DFT results

With HSE06@PBE, we obtain for monoclinic In8Se5S3 (Cm, monoclinic) a calculated energy band gap of 1.25 eV. With DFT (r2SCAN), we obtain for Li2TaNbO6 (R-3) a calculated energy band gap of 3.30 eV.